Calculations on AlMeCl2 adsorbed on bare Ru(0001) (coverage 0.99 × 10¹⁴ cm⁻², molecular state) with vdW-DF2 (remark: at best metastable, as a reacted form is lower in r2SCAN+rVV10) yield a shortest bond length between an Al atom of the adsorbate and an Ru atom of the surface of 2.59 angstrom.

With rev-vdW-DF2, we obtain for Al(CH3)Cl on the Al-terminated (100) surface of RuAl a closest Al(ads)–Ru(surf) contact of 2.43 angstrom, a minimum Al-Al bond length between adsorbate and surface of 2.81 angstrom, a closest Cl(ads)–Al(surf) contact of 2.45 angstrom, a r(Al–C) within the adsorbate of 1.97 angstrom, a r(C–H) within the adsorbate of 1.10 angstrom and a r(Al–Cl) within the adsorbate of 2.31 angstrom.